First-principles data

Crystal  Case  Method  Nearest-neighbor Sr-O distance (charge state +1) [Å]  Sr displacement from the ideal lattice site, charge state +1 [Å]  Nearest-neighbor Sr-O distance (charge state -1) [Å]  Sr displacement from the ideal lattice site, charge state -1 [Å]
yttrium aluminum garnet (Y<sub>3</sub>Al<sub>5</sub>O<sub>12</sub>)  Sr<sub>Y</sub>  HSE  2.39  0.05  2.43  0.00